DFT results

[RPBE//r2SCAN+rVV10] initially bare Ag(111), after adsorbing 4.6 S per nm², 0.86 nm² cell (remark: a rebuilt layer, which a real surface needn't reach; r2SCAN+rVV10 missed its lab check on level shifts): Φ = 5.12 eV, change in surface work function compared with the surface before modification = 0.86 eV
[r2SCAN+rVV10] N adsorbed on clean Ir(100), coverage 13.6 nm⁻², 1.18 nm² supercell (remark: a rebuilt layer, which a real surface needn't reach; this method missed its lab check on level shifts): Φ = 5.61 eV, change in surface work function compared with the surface before modification = -0.13 eV
[r²SCAN] Cu3Al (No. 59), free-standing 0.42 nm thick (100) film, a shorter than b, 2 atomic layers (remark: this method missed its lab check on elements' work functions): work function Φ = 4.72 eV
[r²SCAN] Pd2Al3 (No. 164), free-standing 0.58 nm diameter [2-1-10] nanowire, 7-atom Al4Pd3 repeat unit (remark: this method missed its lab check on elements' work functions): work function Φ = 4.28 eV
[r2SCAN+rVV10] Cl/ZrN(100) with 9.5 Cl atoms nm⁻² adsorbed on the originally clean surface, 0.84 nm² supercell: Φ = 5.96 eV, change in surface work function compared with the surface before modification = 3.68 eV
[r2SCAN+rVV10] Br adsorbed on clean Nb(110), coverage 6.5 nm⁻², 0.92 nm² supercell (remark: this method missed its lab check on level shifts): Φ = 4.08 eV, change in surface work function compared with the surface before modification = -0.61 eV
[PBEsol on rescaled r2SCAN geometries] Al2Sc (No. 227), free-standing 0.8 nm diameter [110] nanowire, 15-atom Al10Sc5 repeat unit (remark: this method missed its lab check on elements' work functions): work function Φ = 3.68 eV
[RPBE//r2SCAN+rVV10] C54-TiSi2(001), restructured from the clean surface, after adsorbing 3.8 I per nm², 1.57 nm² supercell (remark: a rebuilt layer, which a real surface needn't reach; r2SCAN+rVV10's magnetism here may be an artefact): Φ = 4.82 eV, change in surface work function compared with the surface before modification = 0.52 eV
[r²SCAN] NbSi2 (P6222), free-standing 1.13 nm thick (10-11) film, 29 atomic layers, both faces Si-terminated and cut 0.67 Å above the next Si layer (remark: this method missed its lab check on elements' work functions; partly reconstructed from the ideal cut): work function Φ = 5.01 eV
[rev-vdW-DF2] NH3 overlayer on the Al/Cu-terminated θ-CuAl2(101) surface, supercell area of 1.41 nm²: work function at a coverage of 0.7 per nm² = 3.98 eV, average QTAIM (Bader) charge per adsorbate at 0.7 nm⁻² = -0.08 e, work function at a coverage of 2.8 per nm² = 2.77 eV, average QTAIM (Bader) charge per adsorbate at 2.8 nm⁻² = -0.13 e, work function at a coverage of 4.3 per nm² = 2.36 eV, average QTAIM (Bader) charge per adsorbate at 4.3 nm⁻² = -0.16 e
[RPBE on rescaled r2SCAN geometries] CoSi2 (cobalt disilicide) (No. 225), free-standing 1.13 nm thick (110) film, 6 atomic planes, ordered array of 5 Cl adatoms per nm² on the upper surface (remark: this method missed its lab check on elements' work functions): average work function of the top and bottom surfaces = 4.80 eV
[rev-vdW-DF2//r2SCAN+rVV10] VN(100), initially unterminated, after 1.5 N/nm² were exchanged for 3 Cl each, 0.67 nm² supercell (remark: its electronic state is in doubt): Φ = 5.72 eV, change in surface work function compared with the surface before modification = 1.68 eV
[rev-vdW-DF2//r2SCAN+rVV10] F adsorbed on clean Cu(100), coverage 23.7 nm⁻², 1.01 nm² supercell (remark: a rebuilt layer, which a real surface needn't reach; r2SCAN+rVV10 missed its lab check on level shifts): Φ = 6.81 eV, change in surface work function compared with the surface before modification = 2.05 eV
[r²SCAN] TiSi (titanium monosilicide) (No. 62), free-standing 1.75 nm thick (001) film, 28-atomic-layer slab, Si/Ti termination on both sides, each cut 1.13 Å above the adjacent Si/Ti layer (remark: this method missed its lab check on elements' work functions): work function Φ = 3.90 eV
[rev-vdW-DF2] an adlayer of CHC on Rh(100), 1.16 nm² cell (remark: a forced packing, past saturation): work function at a coverage of 10.3 per nm² = 3.64 eV, average QTAIM (Bader) charge per adsorbate at 10.3 nm⁻² = -0.37 e, work function at a coverage of 11.2 per nm² = 3.73 eV, average QTAIM (Bader) charge per adsorbate at 11.2 nm⁻² = -0.34 e
[rev-vdW-DF2] an adlayer of NO on Al/Ru-terminated RuAl(110), 1.01 nm² cell (remark: at best metastable in rev-vdW-DF2): work function at a coverage of 9.9 per nm² = 5.48 eV, average QTAIM (Bader) charge per adsorbate at 9.9 nm⁻² = -0.40 e, work function at a coverage of 15.8 per nm² = 6.49 eV, average QTAIM (Bader) charge per adsorbate at 15.8 nm⁻² = -0.59 e